First-principles data

According to DFT-r2SCAN, a Si dangling bond (backed by three O) with added H near the interface of nitrided SiO2 on Si(001) (5.9 Å into the a-SiO2 from interface 1) (remark: one site in one model; this method missed its lab check) has a Si-H bond distance, charge state 0 of 1.458 Å, a harmonic Si-H stretch wavenumber, charge state 0 of 2377 cm-1, an anharmonic ν(Si-H), q = 0 of 2323 cm-1, a harmonic Si-D stretch wavenumber at charge state 0 of 1711 cm-1 and an anharmonic Si–D stretching-mode wavenumber (q = 0) of 1682 cm-1.